Computed values

Q: What does rev-vdW-DF2 give for the cyclo[C(CH3)(O)CHCHCHCH] surface species on platinum (111)?
A: The shortest bond from adsorbate O to surface Pt is 2.01 Å, the shortest bond from adsorbate C to surface Pt is 2.08 Å, the longest C-C bond length within the adsorbate is 1.57 Å and the C-O bond length within the adsorbate is 1.40 Å.